subsurface interstitial F under the Si-terminated C54-TiSi2(111) surface, axes a < b < c, 1.5 F atoms/nm², most stable site 2.15 to 4.3 Å deep / rev-vdW-DF2 (remark: the clean surface is partly reconstructed; a host atom moved far off its site) / largest displacement of a host atom: 1.32 Å / strain energy of the host lattice: 1.89 eV
gas-phase GeH(CF3) fragmenting into Ge(CF3) and atomic hydrogen / ωB97M-V//ωB97X-D3(BJ) (remark: not checked against measurements) / bond dissociation energy at 0 K: 2.91 eV
Si(OEt)4 adsorbed on 4H-SiC(0001), with one H on each top Si atom, adsorbed without dissociation, 0.64/nm² / r2SCAN+rVV10 (remark: not checked against measurements) / adsorption energy (negative if bound): -0.55 eV
BaRh3Pb6 [Cmcm], r2SCAN structure, axes c < a < b / r2SCAN + spin-orbit coupling + Boltzmann transport with a constant mean free path (remark: not checked against measurements) / transverse orbital magnetoresistance Δρ/ρ (averaged over three axes, with field times mean free path at 100 T nm): 2.8 % / transverse orbital magnetoresistance Δρ/ρ (averaged over three axes, with field times mean free path at 1000 T nm): 79 % / longitudinal orbital magnetoresistance Δρ/ρ (averaged over three axes, with field times mean free path at 100 T nm): 0.94 % / longitudinal orbital magnetoresistance Δρ/ρ (averaged over three axes, with field times mean free path at 1000 T nm): 18 %
a free-standing (111) film of 5 cation layers cut from monoclinic (P21/c) HfO2, at +3% biaxial strain, bare / r2SCAN on r2SCAN+rVV10 geometries (remark: not checked against measurements) / surface energy (mean of both faces, relative to the equally strained crystal): 1.59 J/m2 / energy relative to the bulk monoclinic (P21/c) phase without strain: 562.5 meV per cation / energy of the equally strained crystal that it was cut from relative to the bulk monoclinic (P21/c) phase without strain: 50.8 meV per cation / magnitude of the difference between its faces' vacuum levels: 0.00 eV
acac adsorbed on Co/Si-terminated CoSi(100), acac: acetylacetonate / rev-vdW-DF2 (remark: this method missed its lab check) / formation energy (against CH4(g), H2O(g) and H2(g)): 3.60 eV
beta-Ga2O3 [C2/m], S on O's site next to interstitial H, charge +1, on the O site with 3 Ga at 1.84 to 1.94 Å, atom: S with 3 Ga at 2.19 to 2.30 Å and 1 O at 2.83 Å, part of the defect / r2SCAN ΔSCF (remark: such values missed their lab check, which had only other elements) / core-level S 2p binding-energy shift (relative to S on O's site at charge 0): 0.43 eV / initial-state part of the S 2p shift (relative to S on O's site at charge 0): 0.42 eV / final-state (screening) part of the S 2p shift (relative to S on O's site at charge 0): 0.01 eV
alpha-quartz SiO2 [P3_221], Zr-vacancy pair (Zr_Si–V_O), charge -1, spin 1/2, about C1 symmetry, nucleus: Zr with 3 O at 1.98 to 2.01 Å, part of the defect and with the most spin / r2SCAN on HSE06 geometries (remark: not checked against measurements) / quadrupole coupling eQVzz/h of ⁹¹Zr: 36.7 MHz
Cp adsorbed on Al/Ni-terminated NiAl(110) precovered with 12.8 Al per nm², periodic surface cell of 0.94 square nanometres / rev-vdW-DF2 / net Bader charge on the adsorbate: -0.76 e / work function change on adsorption: -0.25 eV / highest harmonic wavenumber of the adsorbate: 3153 cm-1
polar orthorhombic (Pca21) HfO2 with Sc on 9.38% of the cation sites and P on 9.38% of the cation sites, zero external stress, one Hf26Sc3P3O64 SQS supercell, one domain, index 1 for the long axis and 3 for the polar axis, pointing along P relative to fluorite / r2SCAN meta-GGA (remark: not checked against measurements) / elastic constant C44: 79 GPa / elastic constant C55: 54 GPa / elastic constant C66: 79 GPa
bare Pt(111) surface, tricarbonyl(trimethylenemethane)ruthenium adsorbed on a full inhibitor layer of acetylacetone (enol) (bound by Hacac → C5H7O2* + ½ H2; 2.4 per nm²), less one molecule per cell,, A = 1.67 nm², P = 10 Pa / transition-state theory on r2SCAN+rVV10 (remark: not checked against measurements; with estimated vibrations) / log10 of the equilibrium fractional coverage by the intact molecule, ignoring reactions (250 °C): 0.0
3C-SiC:Sb (F-43m, 0.926% of C sites, [Sb] = 4.5×10²⁰ cm⁻³), without spin-orbit coupling, periodic arrangement of neutral dopant atoms, undoped bulk r2SCAN cell dimensions / LAK on r2SCAN geometries (remark: the same calculation in HSE06 missed its lab check) / computed change in the band gap on doping (between the host-like band edges): -0.245 eV
SiOCH/Rh(100) interface with fcc Rh and a thin melt-quenched SiOCH layer, layer atom density 47 per nm², sample mean (N = 2), simulation cell area 116 Å² / PBEsol + Boltzmann transport (remark: the same calculation in r2SCAN missed its lab check; a learned potential made the layer) / diffuseness 1 - p of electron scattering (share of drift momentum lost, 0 if specular): 0.757 / added resistivity times thickness per surface of a thick film: 5.08 μΩ cm nm
gas-phase ion-pair dissociation e⁻ + SnBrI2 → SnI2⁺ (rearranged) + Br⁻ + e⁻ / r2SCAN-D4//ωB97X-D3(BJ) (remark: not checked against measurements) / thermochemical threshold energy at 0 K: 7.11 eV
GaAs, vacancy-H pair (V_Ga–H_i), charge 0, spin 1, about Cs symmetry, nucleus: As with 4 Ga at 2.45 to 2.47 Å, 4.04 Å from the atom with the most spin, mean of 2 alike / r2SCAN on HSE06 geometries (remark: the ground state is unsure) / quadrupole coupling eQVzz/h of ⁷⁵As: 9.60 MHz / net spin on the atom (in its Voronoi cell): 0.043 electrons
tetragonal (P42/nmc) ZrO2 doped with 12.5 at.% Te (cation basis), fully relaxed, single Zr28Te4O64 SQS / DFT-LDA (remark: not checked against measurements; the tetragonal cell is distorted, and is tetragonal only on average; the cell is held, and may deform if free; the atoms moved further after the cell was relaxed, which leaves some stress) / mean optical permittivity: 5.93
gas-phase ion-pair dissociation e⁻ + Ru(O)H → RuO⁺ + H⁻ + e⁻ / PBE0-D3(BJ)//ωB97X-D3(BJ) (remark: not checked against measurements; a ground state's spin is unsure) / thermochemical threshold energy at 0 K: 10.90 eV
SiO2 on Si(110), Si atom (bonded to 1 O at 1.68 Å and 3 Si at 2.30 to 2.33 Å; 3.9 Å from the defect's centre; 1.1 Å into the Si from the interface) at a Si vacancy (charge -1; spin moment 1 μB; 1.0 Å into the Si from the interface) in a stack / PBEsol ΔSCF on HSE06 geometries (remark: atoms' shifts narrowly missed their lab check; one small model of the interface; the mean of any spin-split line; the frozen core made Si's shifts 12% too large in test molecules) / core-level Si 2p binding-energy shift (relative to the same atom without the defect): -0.45 eV
Er-doped wurtzite GaN with Er on 8.33% of cation sites, stress-free, one Ga44Er4N48 SQS, most favourable unconstrained ferroelectric reversal path identified in a cell of 48 f.u. / r2SCAN+rVV10 (remark: 4f levels left out) / volume per cation site (at the transition state): 24.08 Å³ / c/a ratio (at the transition state): 1.642 / computed band gap (at the transition state): 2.14 eV
LaRe2Si2 [Imma], r2SCAN-relaxed structure, a < b < c / r2SCAN meta-GGA / ballistic conductance per area (across the (001) plane): 0.0983 ×10¹⁵ S/m² / ballistic conductance per area (across the (100) plane): 0.289 ×10¹⁵ S/m² / ballistic conductance per area (across the (010) plane): 0.253 ×10¹⁵ S/m² / ballistic conductance per area (across the (110) plane): 0.275 ×10¹⁵ S/m² / ballistic conductance per area (across the (101) plane): 0.287 ×10¹⁵ S/m² / ballistic conductance per area (across the (011) plane): 0.249 ×10¹⁵ S/m²
amorphous oxide with a metal composition of In:Ga:Zn = 1:3:6, interstitial H (charge 0; as H on metal; nearest metals Zn at 1.7 Å, Zn at 1.7 Å, Zn at 2.6 Å, Zn at 3.3 Å and Ga at 3.4 Å) / r2SCAN meta-GGA (remark: not checked against measurements; a learned potential made the glass; the structure isn't a minimum in HSE06; this form is never the stable one in HSE06) / standard deviation of the whole ESR pattern from In, Ga and H hyperfine splittings: 6.3 mT / standard deviation of the whole ESR pattern from In, Ga and H hyperfine splittings (without the nucleus that adds most): 3.2 mT / participation ratio of the spin (as a share of a cell of about 150 atoms): 0.053
a-InGaZnO4 at a low density of 4.75 g/cm³, metal with a share of the trapped electrons at an O vacancy holding one H (charge -1; with two electrons trapped on metals) / LAK on r2SCAN geometries (remark: such values missed their lab check; a learned potential made the glass; some sites may ionize in a larger cell; most sites are probably less stable than at charge +1) / size of the quadrupole coupling C_Q of ⁶⁷Zn (mean over 4 sites where that is Zn): 27.1 MHz / size of the quadrupole coupling C_Q of ⁶⁷Zn (lowest of 4 sites where that is Zn): 12.2 MHz / size of the quadrupole coupling C_Q of ⁶⁷Zn (highest of 4 sites where that is Zn): 47.6 MHz / scatter (1σ) of the size of the quadrupole coupling C_Q of ⁶⁷Zn (over 4 sites where that is Zn): 17.1 MHz
hydrogenated amorphous silicon carbonitride (SiCN:H) with 39% H (modelled as Si36N22C28H54), reaction Si-C + CH3OH → Si-OCH3 + H-C of one molecule with one Si-C bond, at one 1.87 Å bond picked as typical, with the attacked Si bonded to 1 N and 3 C, and the leaving C to 2 H and 2 Si at angles of 105°, 113° and 117° to the bond / r2SCAN on r2SCAN+rVV10 geometries (remark: the same calculation in r2SCAN+rVV10 missed its lab check on reaction energies; the glass is a bond-switching model) / reaction energy (from the free gas and the empty glass, negative if favourable): 0.56 eV
bare W(110) surface, reaction Ru(tmm)(CO)3 → C7H5O3Ru* + H* (by C-H scission; Ru(tmm)(CO)3 = tricarbonyl(trimethylenemethane)ruthenium) at a full inhibitor layer of butanethiol (bound by BuSH → C4H9* + S* + ½ H2; 2.7 per nm²), less one molecule per cell,, A = 1.48 nm², P = 10 Pa / transition-state theory on optB88-vdW//r2SCAN+rVV10 (remark: not checked against measurements; a lower path may exist; from a constrained structure, not a true saddle; other bonds change too; the inhibitors move aside, over an unknown barrier; the top may be a constrained point on the way into the layer; with estimated vibrations) / log10 of the rate constant of the reaction from the adsorbed state in s⁻¹ (250 °C): -9.1